substitutional Mo on the Cu sublattice at the (211) twin boundary in θ-CuAl₂, most stable site, one solute atom per 0.74 nm² / r2SCAN / r_min(Mo–Cu) measured from the solute: 2.50 Å / r_min(Mo–Al) measured from the solute: 2.52 Å / atomic volume of the Mo solute (Voronoi): 13.5 Å^3